With LDA, we obtain for tetragonal (P42/nmc) Hf0.5Zr0.5O2 with Sc on 6.25% of the cation sites and compensating vacancies on 1.56% of the O sites (clamped to the polar phase's (111) plane at 0% biaxial strain, in its own lowest orientation, one quasi-random Hf15Zr15Sc2O63 cell) (remark: the same calculation in r2SCAN+rVV10 missed its lab check) an energy above the polar Pca2_1 film of 20.0 meV per formula unit.
Calculations on orthorhombic antipolar HfO2 (space group No. 61, Pbca) containing strontium on 3.12% of its cation sites and charge-balancing oxygen vacancies on 1.56% of its O sites (clamped to the polar phase's (001) plane at +3% biaxial strain, in its own lowest orientation, one quasi-random Hf31SrO63 cell) with HSE06 on r2SCAN+rVV10 geometries (remark: not checked against measurements) yield an energy above the polar Pca2_1 film of -24.0 meV per formula unit.
Calculations on Y-substituted polar orthorhombic Hf0.5Zr0.5O2 with Y on 6.25% of cation sites and 1.56% of the O sites vacant to compensate it (clamped to the polar phase's (001) plane at 0% biaxial strain, in its own lowest orientation, one quasi-random Hf15Zr15Y2O63 cell) with LDA (remark: not checked against measurements) yield an energy above the polar Pca2_1 film of 0.0 meV per formula unit.
With LDA, we obtain for tetragonal (P42/nmc) ZrO2 with Y on 6.25% of the cation sites and compensating vacancies on 1.56% of the O sites (clamped to the polar phase's (111) plane at -2% biaxial strain, in its own lowest orientation, one quasi-random Zr30Y2O63 cell) (remark: the same calculation in r2SCAN+rVV10 missed its lab check) an energy above the polar Pca2_1 film of -38.8 meV per formula unit.
Calculations on Ba-substituted polar orthorhombic ZrO2 with Ba on 3.12% of cation sites and 1.56% of the O sites vacant to compensate it (clamped to the polar phase's (001) plane at -1% biaxial strain, in its own lowest orientation, one quasi-random Zr31BaO63 cell) with LDA (remark: not checked against measurements) yield an energy above the polar Pca2_1 film of 0.0 meV per formula unit.
With LDA, we obtain for antipolar o-ZrO2 (Pbca) with Ti substituted at 6.25% of the cation sites (clamped to the polar phase's (001) plane at +1% biaxial strain, in its own lowest orientation, one quasi-random Zr30Ti2O64 cell) (remark: not checked against measurements) an energy above the polar Pca2_1 film of -13.2 meV per formula unit.
Calculations on ZrO2 with the antipolar Pbca structure (clamped to the polar phase's (001) plane at 0% biaxial strain, in its own lowest orientation) with r2SCAN+rVV10 (remark: not checked against measurements) yield an energy above the polar Pca2_1 film of -13.2 meV per formula unit.
With LDA, we obtain for tetragonal (P42/nmc) HfO2 with Ce on 6.25% of the cation sites (clamped to the polar phase's (001) plane at -2% biaxial strain, in its own lowest orientation, one quasi-random Hf30Ce2O64 cell) (remark: the same calculation in r2SCAN+rVV10 missed its lab check) an energy above the polar Pca2_1 film of 39.3 meV per formula unit.
With r²SCAN, we obtain for Ba-substituted polar orthorhombic HfO2 with Ba on 3.12% of cation sites and 1.56% of the O sites vacant to compensate it (clamped to the polar phase's (001) plane at +2% biaxial strain, in its own lowest orientation, one quasi-random Hf31BaO63 cell) (remark: not checked against measurements) an energy above the polar Pca2_1 film of -16.4 meV per formula unit.
Calculations on HfO2 in the tetragonal P42/nmc phase (clamped to the polar phase's (011) plane at -3% biaxial strain, in its own lowest orientation) with HSE06 on r2SCAN+rVV10 geometries (remark: the same calculation in r2SCAN+rVV10 missed its lab check; the tetragonal cell is distorted, and is tetragonal only on average) yield an energy above the polar Pca2_1 film of -83.4 meV per formula unit.
Calculations on monoclinic (P21/c) HfO2 with Si on 6.25% of the cation sites (clamped to the polar phase's (111) plane at 0% biaxial strain, in its own lowest orientation, one quasi-random Hf30Si2O64 cell) with HSE06 on r2SCAN+rVV10 geometries (remark: not checked against measurements; the monoclinic phase is strongly distorted) yield an energy above the polar Pca2_1 film of -25.1 meV per formula unit.
Calculations on aluminum-doped ZrO2, monoclinic P21/c polymorph, 6.25% cation-site substitution, 1.56% of O sites vacant as compensation (clamped to the polar phase's (111) plane at +2% biaxial strain, in its own lowest orientation, one quasi-random Zr30Al2O63 cell) with HSE06 on r2SCAN+rVV10 geometries (remark: not checked against measurements; the polar phase is strongly distorted) yield an energy above the polar Pca2_1 film of 10.1 meV per formula unit.
With LDA, we obtain for orthorhombic antipolar HfO2 (space group No. 61, Pbca) containing aluminum on 6.25% of its cation sites and charge-balancing oxygen vacancies on 1.56% of its O sites (clamped to the polar phase's (001) plane at -1% biaxial strain, in its own lowest orientation, one quasi-random Hf30Al2O63 cell) (remark: not checked against measurements) an energy above the polar Pca2_1 film of -8.3 meV per formula unit.
Calculations on the tetragonal (P42/nmc) phase of HfO2 doped with Ca on 3.12% of cation sites, with 1.56% of the O sites vacant for charge compensation (clamped to the polar phase's (111) plane at +2% biaxial strain, in its own lowest orientation, one quasi-random Hf31CaO63 cell) with HSE06 on r2SCAN+rVV10 geometries (remark: the same calculation in r2SCAN+rVV10 missed its lab check; the tetragonal cell is distorted, and is tetragonal only on average) yield an energy above the polar Pca2_1 film of 33.3 meV per formula unit.
With PBEsol, we obtain for tetragonal (P42/nmc) Hf0.5Zr0.5O2 doped with 6.25 at.% Si (cation basis) (clamped to the polar phase's (001) plane at -3% biaxial strain, in its own lowest orientation, one quasi-random Hf15Zr15Si2O64 cell) (remark: the same calculation in r2SCAN+rVV10 missed its lab check; the tetragonal cell is distorted, and is tetragonal only on average) an energy above the polar Pca2_1 film of -48.2 meV per formula unit.
Calculations on tetragonal (P42/nmc) Hf0.5Zr0.5O2 doped with 6.25 at.% Ge (cation basis) (clamped to the polar phase's (111) plane at 0% biaxial strain, in its own lowest orientation, one quasi-random Hf15Zr15Ge2O64 cell) with HSE06 on r2SCAN+rVV10 geometries (remark: the same calculation in r2SCAN+rVV10 missed its lab check) yield an energy above the polar Pca2_1 film of 4.9 meV per formula unit.
With HSE06 on r2SCAN+rVV10 geometries, we obtain for antipolar orthorhombic (Pbca) ZrO2 with Sr on 3.12% of the cation sites and compensating vacancies on 1.56% of the O sites (clamped to the polar phase's (111) plane at +1% biaxial strain, in its own lowest orientation, one quasi-random Zr31SrO63 cell) (remark: not checked against measurements) an energy above the polar Pca2_1 film of -2.7 meV per formula unit.
Calculations on antipolar orthorhombic (Pbca) HfO2 with Mg on 3.12% of the cation sites and compensating vacancies on 1.56% of the O sites (clamped to the polar phase's (001) plane at -1% biaxial strain, in its own lowest orientation, one quasi-random Hf31MgO63 cell) with HSE06 on r2SCAN+rVV10 geometries (remark: not checked against measurements) yield an energy above the polar Pca2_1 film of -18.4 meV per formula unit.
Calculations on P42/nmc-phase HfO2 with 1.56% O-site vacancies left uncompensated (clamped to the polar phase's (111) plane at +2% biaxial strain, in its own lowest orientation, Hf32O63 cell) with r²SCAN (remark: the same calculation in r2SCAN+rVV10 missed its lab check; the tetragonal cell is distorted, and is tetragonal only on average) yield an energy above the polar Pca2_1 film of 45.7 meV per formula unit.
Calculations on monoclinic (P21/c) ZrO2 with Ca on 3.12% of the cation sites and compensating vacancies on 1.56% of the O sites (clamped to the polar phase's (001) plane at +2% biaxial strain, in its own lowest orientation, one quasi-random Zr31CaO63 cell) with r²SCAN (remark: not checked against measurements) yield an energy above the polar Pca2_1 film of -74.8 meV per formula unit.
Calculations on orthorhombic antipolar ZrO2 (space group No. 61, Pbca) containing magnesium on 3.12% of its cation sites and charge-balancing oxygen vacancies on 1.56% of its O sites (clamped to the polar phase's (001) plane at 0% biaxial strain, in its own lowest orientation, one quasi-random Zr31MgO63 cell) with PBEsol (remark: not checked against measurements) yield an energy above the polar Pca2_1 film of -7.2 meV per formula unit.
Calculations on Hf0.5Zr0.5O2 with the antipolar Pbca structure (clamped to the polar phase's (111) plane at +1% biaxial strain, in its own lowest orientation, one quasi-random Hf16Zr16O64 cell) with LDA (remark: not checked against measurements) yield an energy above the polar Pca2_1 film of -11.7 meV per formula unit.
Calculations on Ga-substituted polar orthorhombic Hf0.5Zr0.5O2 with Ga on 6.25% of cation sites and 1.56% of the O sites vacant to compensate it (clamped to the polar phase's (001) plane at -2% biaxial strain, in its own lowest orientation, one quasi-random Hf15Zr15Ga2O63 cell) with LDA (remark: not checked against measurements) yield an energy above the polar Pca2_1 film of -22.7 meV per formula unit.
With PBEsol, we obtain for Gd-substituted polar orthorhombic ZrO2 with Gd on 6.25% of cation sites and 1.56% of the O sites vacant to compensate it (clamped to the polar phase's (111) plane at 0% biaxial strain, in its own lowest orientation, one quasi-random Zr30Gd2O63 cell) (remark: not checked against measurements) an energy above the polar Pca2_1 film of -0.3 meV per formula unit.